DFT results

According to MACE-MPA-0 (machine-learned potential), FeMn7 (Fm-3m) has a compression modulus of 130 GPa. At the PBEsol level, Al2Ni (Fm-3m) shows a formation energy per atom of -0.44 eV/atom. At the LDA level, Se3Sn2Zn (Immm) shows a density of states within about 0.2 eV of the Fermi energy of 0.110 states/eV per atom. According to evGW0@r2SCAN, MgS6Sc2Si (R-3) has a calculated lowest direct band-gap energy E_dir of 3.031 eV.